amorphous Si3N4 with 4.3 NH2 and 4.3 NH per nm², MoO2Cl2 adsorbed on a full inhibitor layer of methanesulfonic acid (bound by MeSO3H + NH2* → CH3SO3* + NH3; 3.4 per nm²), 1.16 nm² cell / HSE06-D3(BJ)//r²SCAN+rVV10 (remark: not checked against measurements; one patch of a glass that a learned potential made; the slab has a lower form) / molecular adsorption energy (negative if bound): -0.89 eV
dried amorphous SiO2, with strained, exposed Si and 1.4 free OH per nm², SiH3Cl adsorbed, 1.45 nm² cell / ωB97M-V//r²SCAN+rVV10 (remark: not checked against measurements; one patch of a glass that a learned potential made; the slab has a lower form) / molecular adsorption energy (negative if bound): -0.54 eV
bare (110) face of tungsten, Mo(CO)6 adsorbed on a full inhibitor layer of N,N-dimethylaniline (bound by PhNMe2 → C8H10N* + ½ H2; 2.0 per nm²), A = 1.48 nm² per cell / optB88-vdW//r²SCAN+rVV10 (remark: not checked against measurements) / molecular adsorption energy (negative if bound): -0.61 eV
bare Ru(0001), RuO4 adsorbed on a full inhibitor layer of benzaldehyde (bound by benzaldehyde → C7H5O* + ½ H2; 2.5 per nm²), less one molecule per cell,, 1.57 nm² cell / r²SCAN+rVV10 (remark: not checked against measurements; the adsorbed precursor has a lower state, perhaps behind a barrier) / molecular adsorption energy (negative if bound): -4.51 eV
amorphous Al2O3 with 7.2 F per nm², MoO2Cl2 adsorbed on a full inhibitor layer of aniline (bound by aniline → aniline*; 0.9 per nm²), 1.11 nm² cell / r²SCAN+rVV10 (remark: not checked against measurements; includes a rearrangement of the surface; one patch of a glass that a learned potential made; the slab has a lower form) / molecular adsorption energy (negative if bound): -1.02 eV